First-principles data

Within scalar-relativistic LDA, a homonuclear pair of neutral oxygen atoms in isolation (for the lowest-energy unrestricted determinant found) (remark: unlike r2SCAN's) is found to have a net number of unpaired electrons at 0.35 Å of 0.00, a net number of unpaired electrons at 0.4 Å of 0.00, a net number of unpaired electrons at 0.45 Å of 0.00 and a net number of unpaired electrons at 0.5 Å of 0.00.
Within scalar-relativistic r²SCAN, a pair of neutral Ga and Rb atoms in vacuum (for the lowest-energy unrestricted determinant found) is found to have a net number of unpaired electrons at 2 Å of 2, a net number of unpaired electrons at 2.2 Å of 2, a net number of unpaired electrons at 2.4 Å of 2, a net number of unpaired electrons at 2.6 Å of 2 and a net number of unpaired electrons at 2.8 Å of 2.
a pair of neutral S and La atoms in vacuum (for the lowest-energy unrestricted determinant found) was studied in scalar-relativistic LDA (remark: unlike r2SCAN's), where its net number of unpaired electrons at 0.3 Å equals 1 and its net number of unpaired electrons at 1.1 Å equals 1.
a pair of neutral Cr and La atoms in vacuum (for the lowest-energy unrestricted determinant found) was studied in scalar-relativistic CCSD(T) (remark: unlike r2SCAN's), where its net number of unpaired electrons at 0.4 Å equals 3.
Within scalar-relativistic LDA, a pair of neutral Zn and Mo atoms in vacuum (for the lowest-energy unrestricted determinant found) (remark: unlike r2SCAN's) is found to have a net number of unpaired electrons at 1.5 Å of 2 and a net number of unpaired electrons at 1.8 Å of 4.
Within scalar-relativistic Hartree-Fock, a pair of neutral F and Cd atoms in vacuum (for the lowest-energy unrestricted determinant found) (remark: unlike r2SCAN's) is found to have a net number of unpaired electrons at 0.2 Å of 3 and a net number of unpaired electrons at 0.35 Å of 3.
Within scalar-relativistic ωB97M-V, an isolated pair of neutral He and Y atoms (lowest electronic state found, spin-unrestricted) (remark: unlike r2SCAN's) is found to have a net number of unpaired electrons at 0.9 Å of 1.
an isolated pair of neutral Mg and Pb atoms (lowest electronic state found, spin-unrestricted) was studied in scalar-relativistic r²SCAN, where its net number of unpaired electrons at 2.4 Å equals 2 and its net number of unpaired electrons at 2.6 Å equals 2.
a pair of neutral Be and S atoms in vacuum (for the lowest-energy unrestricted determinant found) was studied in scalar-relativistic Hartree-Fock (remark: unlike r2SCAN's), where its net number of unpaired electrons at 0.07 Å equals 0.00.
Within scalar-relativistic r²SCAN, a pair of neutral Zr and Hg atoms in vacuum (for the lowest-energy unrestricted determinant found) is found to have a net number of unpaired electrons at 0.9 Å of 2, a net number of unpaired electrons at 1 Å of 4, a net number of unpaired electrons at 1.1 Å of 4, a net number of unpaired electrons at 1.2 Å of 4, a net number of unpaired electrons at 1.3 Å of 4 and a net number of unpaired electrons at 1.4 Å of 4.
Within scalar-relativistic r²SCAN, a pair of neutral Si and Ga atoms in vacuum (for the lowest-energy unrestricted determinant found) is found to have a net number of unpaired electrons at 0.5 Å of 1, a net number of unpaired electrons at 0.6 Å of 1, a net number of unpaired electrons at 0.7 Å of 1, a net number of unpaired electrons at 0.8 Å of 1, a net number of unpaired electrons at 0.9 Å of 1 and a net number of unpaired electrons at 1 Å of 1.
Within scalar-relativistic Hartree-Fock, an isolated pair of neutral Zr and Pd atoms (lowest electronic state found, spin-unrestricted) (remark: unlike r2SCAN's) is found to have a net number of unpaired electrons at 0.45 Å of 2 and a net number of unpaired electrons at 0.7 Å of 4.
a pair of neutral Tc and Ir atoms in vacuum (for the lowest-energy unrestricted determinant found) was studied in scalar-relativistic MP2 (remark: less sure, as one determinant describes the pair poorly; unlike r2SCAN's), where its net number of unpaired electrons at 1.8 Å equals 0.00.
Within scalar-relativistic r²SCAN, a pair of neutral Ne and P atoms in vacuum (for the lowest-energy unrestricted determinant found) is found to have a net number of unpaired electrons at 0.8 Å of 1, a net number of unpaired electrons at 0.9 Å of 1, a net number of unpaired electrons at 1 Å of 1, a net number of unpaired electrons at 1.1 Å of 1, a net number of unpaired electrons at 1.2 Å of 1 and a net number of unpaired electrons at 1.3 Å of 1.
Within scalar-relativistic LDA, an isolated pair of neutral Mn and Sr atoms (lowest electronic state found, spin-unrestricted) (remark: unlike r2SCAN's) is found to have a net number of unpaired electrons at 0.35 Å of 1.
a pair of neutral Cl and Re atoms in vacuum (for the lowest-energy unrestricted determinant found) was studied in scalar-relativistic r²SCAN, where its net number of unpaired electrons at 0.3 Å equals 2, its net number of unpaired electrons at 0.35 Å equals 2, its net number of unpaired electrons at 0.4 Å equals 2, its net number of unpaired electrons at 0.45 Å equals 2, its net number of unpaired electrons at 0.5 Å equals 2 and its net number of unpaired electrons at 0.6 Å equals 2.